With r2SCAN shifted to the HSE06 gap, we obtain for LiIO2F2 [Cmcm] a refractive index na at 589 nm of 1.79, a nb(589 nm) of 1.68 and an index of refraction along c at a wavelength of 589 nm of 1.95. With DFT-r2SCAN, we obtain for TiCrMnAl [F-43m] a log-log slope of magnetic moment versus volume of 1.21 and a bulk modulus of 139 GPa.